First-principles data

We ran r2SCAN+rVV10 on the (203) face of GaKSb4 [Pnma] (remark: may be polar) and found that its surface energy γ is 0.58 J/m^2.

We ran r2SCAN+rVV10 on the (10-11) face of IrNaSe2 [P-3m1] and found that its surface energy γ is 0.93 J/m^2.

We ran DFT (r2SCAN) on the (001) face of B4V [Immm] and found that its surface energy γ is 2.74 J/m^2.

When the (102) face of As2BiCs4KSi [P21/m] is calculated with DFT (r2SCAN) (remark: perhaps lowered by a distortion), the surface energy γ is 0.16 J/m^2.

We ran DFT (r2SCAN) on the (111) face of FeHfTe [F-43m] (spin-restricted) (remark: may be polar) and found that its surface energy γ is 1.55 J/m^2.

We ran r2SCAN+rVV10 on the (010) surface of TlBi3Te2I6 [Pc] and found that its surface energy γ is 0.29 J/m^2.

We ran DFT (r2SCAN) on the (100) face of PbSr2 [Pnma] and found that its surface energy γ is 0.56 J/m^2.

We ran DFT (r2SCAN) on the (20-3) face of In5S7 [C2/m] and found that its surface energy γ is 0.35 J/m^2.

We ran DFT (r2SCAN) on the (100) face of C4W4Yb [I4/m] and found that its surface energy γ is 2.33 J/m^2.

When the (110) surface of Sb3AsO6 [P21] is calculated with DFT (r2SCAN) (remark: perhaps lowered by a distortion), the surface energy γ is 0.36 J/m^2.

When the (101) face of Rb2SnTe4 [P21/m] is calculated with r2SCAN+rVV10, the surface energy γ is 0.23 J/m^2.

We ran r2SCAN+rVV10 on the (01-16) face of CaLaNNa3 [P3m1] and found that its surface energy γ is 0.53 J/m^2.

We ran DFT (PBEsol) on the (100) face of PS2Sc4Si [I4/mmm] and found that its surface energy γ is 0.78 J/m^2.

We ran DFT (r2SCAN) on the (100) face of zinc-blende CdSe and found that its surface energy γ is 0.47 J/m^2.

When the (010) face of Cu3Ga3Hg4Mg4Te14 [C222] is calculated with DFT (r2SCAN), the surface energy γ is 0.16 J/m^2.

We ran r2SCAN+rVV10 on the (021) face of CdSb2Sr2 [Cmc21] (remark: may be polar) and found that its surface energy γ is 0.74 J/m^2.